r²SCAN run on SmMoO4Cl [C2/m, monoclinic] finished: static permittivity = 8.7
r2SCAN+U and HSE06 run on Sr2CoF6 [P21/c, monoclinic] finished: static permittivity = 7.0
r²SCAN run on CaZn2F6 [P-31m, trigonal] finished: static permittivity = 7.1
r²SCAN run on CaCu2S2 [P-3m1, trigonal] finished: static permittivity = 12.5
r2SCAN+U and HSE06 run on Mg3Mn4O7 [Immm, orthorhombic] finished: static permittivity = 15.7
r²SCAN run on Ca2(CO3)F2 [Pbcn, orthorhombic] finished: static permittivity = 14.0
r2SCAN and r2SCAN+rVV10 run on ordered CdTe0.5Se0.5 [R3m, rhombohedral] finished: static permittivity = 10.5
PBEsol+U run on Y2MgRhO6 [P21/c, monoclinic] finished: static permittivity = 19.6